First-principles data

- ScZrCu2 (P4mm): r²SCAN heat of formation -0.12 eV per atom
- YAlGa (P-6m2): LDA (remark: doubtful: it relaxed to a cell whose proportions differ from the given one's by over 8%) single-crystal elastic constant C13 64.29 GPa, single-crystal elastic constant C33 89.64 GPa, single-crystal elastic constant C44 84.80 GPa, Poisson's ratio (Voigt–Reuss–Hill average) 0.209, aggregate compressional wave velocity V_P 5.624 km s⁻¹, v_t (polycrystal) 3.413 km s⁻¹
- La3YLu2Se3S3 (Cm): r2SCAN+SOC electronic density of states near the Fermi level (within about 0.4 eV) 0.430 states/eV per atom, mixing energy relative to LaYSeS and LaLuSeS in the R3m structure 1.616 meV atom⁻¹
- CdAl2O4 (P-42m): TASK m_e* 0.42 m₀